{"formula": "AuAg₂ (0001) surface", "sg": "P3̄m1", "case": "7.2 Å film", "xc": "EAM (force field)", "surface energy σ [J m⁻²]": 0.78}
{"formula": "L10 CoPt (1 1 0) surface", "case": "5.6 Å film", "xc": "DFT-PBE", "remark": "doubtful: it includes the strain energy of another functional's geometry", "surface energy σ [J m⁻²]": 2.38}
{"formula": "BaSeS", "sg": "Cc", "case": "(010) surface, 7.4 Å film", "xc": "HSE06@PBE", "calculated lowest direct bandgap [eV]": 2.051}
{"formula": "RbNaMg2F6", "sg": "P4/mmm", "xc": "DFT-HSE06", "calculated energy gap [eV]": 8.62}
{"formula": "Ga5PAs2Sb2", "sg": "R3m", "xc": "DFT-PBEsol", "Voigt–Reuss–Hill shear modulus [GPa]": 36.07, "Hill-averaged Young's modulus [GPa]": 90.70, "C11 [GPa]": 114.1, "C12 [GPa]": 39.96, "C13 [GPa]": 31.04, "C33 [GPa]": 128.2}
{"formula": "In₃NAsSb", "sg": "Cm", "xc": "DFT-r2SCAN", "average distance from N to its 4 nearest neighbors [angstrom]": 2.281}
{"formula": "Nb₄AlTe₈", "sg": "F4̄3m", "xc": "DFT-PBE", "formation energy [eV atom⁻¹]": -0.43}
{"formula": "Si₆SnC₅", "sg": "P31m", "xc": "DFT-PBEsol", "remark": "doubtful", "static k value": 16.8}
{"formula": "AgSnTeSe (112̄0) surface", "sg": "R3m", "case": "6.3 Å film", "xc": "DFT-PBE", "work function φ [eV]": 4.62}
{"formula": "Co₂CrFe₃O₈", "sg": "R3̄m", "xc": "DFT-PBE", "remark": "not the ground state", "mean density of states in a window of roughly ±0.4 eV centred on EF [states/eV per atom]": 0.644, "degree of spin polarisation around EF [%]": -77.25, "largest on-site spin moment [μB]": 2.730, "E_mix (ref. CoFe₂O₄ and CoCr₂O₄, both Fd3̄m) [meV/atom]": -0.512}
{"formula": "AgCu₃Ni₂Sn₂", "sg": "Pm", "case": "Va_Sn⁰ defect (site 2 of 2), 32-atom cell", "xc": "DFT-r2SCAN", "mean density of states in a window of roughly ±0.4 eV centred on EF [states/eV per atom]": 0.440}
{"formula": "HfTiS₄", "sg": "P2/m", "case": "isolated sheet, 2 layers", "xc": "DFT-r2SCAN", "remark": "doubtful", "me* [m₀]": 0.47}
{"formula": "W₄SSe₇", "sg": "Pm", "case": "Bi_Se defect (site 6 of 7), 14.3% Bi", "xc": "DFT-PBEsol", "calculated energy of the lowest unoccupied state relative to the highest occupied state [eV]": 0.000}
{"formula": "SiGe", "sg": "P1", "case": "Al substituting for Si (site 6 of 6), 1 in 24", "xc": "DFT-PBEsol", "calculated maximum gap around the Fermi energy [eV]": 0.352, "calculated energy of the lowest unoccupied state relative to the highest occupied state [eV]": 0.000, "lab value": "Si0.5Ge0.5 (alloy, amorphous): optical gap = 1.45 eV (film, hydrogenated a-Si,Ge:H, about 50 at.% Ge, glow discharge, Tauc plot)"}
{"formula": "Cu₃Se₂", "sg": "P4̄2₁m", "xc": "rVV10", "mean density of states in a window of roughly ±0.2 eV centred on EF [states/eV per atom]": 0.817}
{"formula": "YScIn₂N₄", "sg": "C2/m", "xc": "MACE-MPA-0+D3(BJ) (machine-learned potential)", "remark": "without LO-TO splitting", "highest phonon wavenumber at q = 0 (without LO–TO splitting) [1/cm]": 514}
{"formula": "TiCrAlC", "sg": "P-3m1", "xc": "DFT-PBE", "mean density of states in a window of roughly ±0.2 eV centred on EF [states/eV per atom]": 0.481}
{"formula": "NaZnAs", "sg": "P4/nmm", "case": "Va_Zn⁰ defect, 24-atom cell", "xc": "DFT-r2SCAN", "mean radial displacement of the defect's first coordination shell (positive outward) [angstrom]": 0.007, "greatest distance moved by any host atom [angstrom]": 0.151}
{"formula": "InGaSb₂ (1 0 0) surface", "sg": "Pmn2₁", "case": "8.9 Å film", "xc": "r²SCAN+D3(BJ)-ATM", "CBM depth below vacuum [eV]": 3.88}
{"formula": "Si₅C₄Ge", "sg": "Cm", "xc": "DFT-r2SCAN", "lattice parameter a [angstrom]": 10.77, "b-axis lattice constant [angstrom]": 3.173, "c-axis length [angstrom]": 8.002}
{"formula": "CuAu-type LiBi (1 1 0) surface", "case": "11.8 Å film", "xc": "optB86b-vdW", "remark": "doubtful: it includes the strain energy of another functional's geometry", "surface energy σ [J m⁻²]": 0.48}
{"formula": "Fe4Ni", "sg": "C2/m", "case": "(100) surface, 5.7 Å film", "xc": "revPBE", "magnetic moment [μB/atom]": 2.36}
{"formula": "HfSnS₄ (1 1 0) surface", "sg": "Imma", "case": "7.8 Å film", "xc": "DFT-r2SCAN", "calculated lowest direct bandgap [eV]": 1.235}
{"formula": "orthorhombic LaInO₃", "sg": "Pnma", "xc": "MACE-MPA-0+D3(BJ) (machine-learned potential)", "formation energy [eV atom⁻¹]": -2.77}